Calculated properties

| compound | space group | method | result |
|---|---|---|---|
| C12H9Br3N2Zn | P-1 | r²SCAN+SOC | valence spin splitting 0.00 meV; valence spin splitting coefficient α 0.00 eV Å; conduction spin splitting 0.00 meV; conduction spin splitting coefficient α 0.00 eV Å |
| Cu2C4N2H4SI2 | P-1 | r²SCAN+SOC | valence spin splitting 0.00 meV; valence spin splitting coefficient α 0.00 eV Å; conduction spin splitting 0.00 meV; conduction spin splitting coefficient α 0.00 eV Å |
| Cd2(BO3)(OH)·H2O | P1 | r²SCAN+SOC | valence spin splitting 4 meV; conduction spin splitting 0.00 meV |
| C10H20I2N2O2Si2 | P21/c | r²SCAN+SOC | valence spin splitting 0.00 meV; valence spin splitting coefficient α 0.00 eV Å; conduction spin splitting 0.00 meV; conduction spin splitting coefficient α 0.00 eV Å |
| K2NaNbO4 | I-4 | r²SCAN+SOC | valence spin splitting 7 meV; conduction spin splitting 0.00 meV |
| Li2ScInS4 | P2/m | r²SCAN+SOC | valence spin splitting 0.00 meV; valence spin splitting coefficient α 0.00 eV Å; conduction spin splitting 0.00 meV; conduction spin splitting coefficient α 0.00 eV Å |
| BiSc2TaO8 | Cmmm | r²SCAN+SOC | valence spin splitting 0.00 meV; valence spin splitting coefficient α 0.00 eV Å; conduction spin splitting 0.00 meV; conduction spin splitting coefficient α 0.00 eV Å |
| Al2Si2O5(OH)4 | Cc | r²SCAN+SOC | valence spin splitting 0.00 meV; conduction spin splitting 0.00 meV |
| Ba3Y2O5F2 | I4/mmm | r²SCAN+SOC | valence spin splitting 0.00 meV; valence spin splitting coefficient α 0.00 eV Å; conduction spin splitting 0.00 meV; conduction spin splitting coefficient α 0.00 eV Å |
| K2P2O5F2 | C2/c | r²SCAN+SOC | valence spin splitting 0.00 meV; valence spin splitting coefficient α 0.00 eV Å; conduction spin splitting 0.00 meV; conduction spin splitting coefficient α 0.00 eV Å |
| LiBa2ReN4 | P21/m | r²SCAN+SOC | valence spin splitting 0.00 meV; valence spin splitting coefficient α 0.00 eV Å; conduction spin splitting 0.00 meV; conduction spin splitting coefficient α 0.00 eV Å |
| Pb6B10O21 | P-1 | r²SCAN+SOC | valence spin splitting 0.00 meV; valence spin splitting coefficient α 0.00 eV Å; conduction spin splitting 0.00 meV; conduction spin splitting coefficient α 0.00 eV Å |
| C14H20O3 | P-1 | r²SCAN+SOC | valence spin splitting 0.00 meV; valence spin splitting coefficient α 0.00 eV Å; conduction spin splitting 0.00 meV; conduction spin splitting coefficient α 0.00 eV Å |
| BaCeS3 | Pnma | r²SCAN+SOC | valence spin splitting 0.00 meV; valence spin splitting coefficient α 0.00 eV Å; conduction spin splitting 0.00 meV; conduction spin splitting coefficient α 0.00 eV Å |
| AgAsS2 | R-3 | r²SCAN+SOC | valence spin splitting 0.00 meV; valence spin splitting coefficient α 0.00 eV Å; conduction spin splitting 0.00 meV; conduction spin splitting coefficient α 0.00 eV Å |
| TlGaZrCl6 | P-31c | r²SCAN+SOC | valence spin splitting 0.00 meV; valence spin splitting coefficient α 0.00 eV Å; conduction spin splitting 0.00 meV; conduction spin splitting coefficient α 0.00 eV Å |